DFT results

formula, system, method, remark, "ΔΔE_TS (covered − clean, each vs. gas phase) [eV]"
the reaction Ru(C6H6)(chd)* + O* → Ru(cyclo[CH2CHCHCHCHCH])(C6H6)* + OH* on Ru(0001) precovered with 7.5 O per nm², "1.59 nm² cell, chd: 1,3-cyclohexadiene", r2SCAN+rVV10//rev-vdW-DF2, the same calculation in rev-vdW-DF2 missed its lab check on clean surfaces' barriers; the clean surface's cell may differ in width, 0.52
the reaction HCOOH* + Cl* → HCOO* + HCl* on Mo(110) precovered with 8.0 Cl per nm², 1.12 nm² cell, RPBE//rev-vdW-DF2, "the barrier may be far too high, as the path may not begin at the reactant's lowest pose; the layer rearranges into a higher form than its reference, and a lower one may exist; it binds differently on the clean surface", 2.25
C2H4(ad) → CH2CH(ad) + H(ad) on Al/Ni-terminated NiAl(110) precovered with Al(CH3) at 6.4 × 10¹⁴ cm⁻², 0.94 nm² cell, RPBE//rev-vdW-DF2, "the layer rearranges into a higher form than its reference, and a lower one may exist; only an estimate, as no saddle converged; it binds differently on the clean surface", 1.21
BH(ads) → B(ads) + H(ads) on Rh(111) at 13.9 nm⁻² F precoverage, 1.01 nm² cell, r2SCAN+rVV10//rev-vdW-DF2, "the same calculation in rev-vdW-DF2 missed its lab check on clean surfaces' barriers; only an estimate, as no saddle converged; the slab's lower magnetic state isn't used", 2.60
reaction Cu(hfac)(vtms)* → Cu(vtms)* + hfac* on Al-terminated θ-CuAl2(001) precovered with 21.9 Cu per nm², "1.83 nm² cell, hfac: hexafluoroacetylacetonate, vtms: vinyltrimethylsilane, SiC5H12", rev-vdW-DF2, this method missed its lab check on clean surfaces' barriers; the saddle has no imaginary mode on a rigid slab; the surface itself rearranges; counts from the reactant's rearranged layer; the layer is metastable; it binds differently on the clean surface, 1.21
the reaction SiCl2SiCl3* → SiCl3* + SiCl2* on Si-terminated tetragonal MoSi2(112) precovered with 7.3 N per nm², 1.24 nm² cell, optB88-vdW//rev-vdW-DF2, "the same calculation in rev-vdW-DF2 missed its lab check on clean surfaces' barriers; the layer has a lower arrangement that the search missed; the surface itself rearranges; may include a further rebuilding of the surface; a lower path, on which other bonds change too, may exist; the clean surface's value is doubtful", 0.98
the reaction Ir(EtCp)(cod)* + O* → Ir(cyclo[C(CHCH3)CHCHCHCH])(cod)* + OH* on Ir(111) precovered with 5.0 O per nm², "1.61 nm² cell, cod: 1,5-cyclooctadiene", RPBE//rev-vdW-DF2, the clean surface's cell may differ in width, 0.21